DFT results

1. Si(100)-(2×1) surface with every surface dimer terminated by one Cl per atom, etch step (*Si)2(*SiCl)GeCl + Cl2(g) → (*Si)(*SiCl)GeCl2 + *SiCl (Cl2 breaking the Ge-Si back bond; Ge in place of the reacting Si atom), 1.18 nm² surface cell: r2SCAN+rVV10 (remark: not checked against measurements) adsorption energy E_ads prior to reaction, with negative values for exothermic adsorption -0.20 eV, energy of the product relative to the separated reactants -1.35 eV